r2SCAN meta-GGA predicts that In₂Ti₄N₅ [R3̄m, #166] has a formation energy of -1.41 eV atom⁻¹. r²SCAN+rVV10 gives a (110) slab of MnGeSb₂ [I4̄2d, #122] a surface energy γ of 0.72 J/m2. r2SCAN meta-GGA gives KCo₃O₆ [Cmcm, #63] a density of 4.03 g/cm^3 and an energy of cohesion of 4.59 eV atom⁻¹. HSE06 hybrid DFT gives K2AgVSe4 [Fddd] a calculated energy gap of 1.92 eV.